dissociation of adsorbed Rh(CH2CHCH2)3 into adsorbed Rh(CH2CHCH2)2(CH2CHCH) and H on CH2CHCH2-precovered Rh(111) (1.9 CH2CHCH2 per nm²), lateral cell area: 1.57 nm² / optB88-vdW//rev-vdW-DF2 (remark: the same calculation in rev-vdW-DF2 missed its lab check on clean surfaces' barriers; the barrier may be far too high, as the path may not begin at the reactant's lowest pose; any barrier to entering the layer is left out) / energy of the transition state relative to the gas-phase reactant: -0.50 eV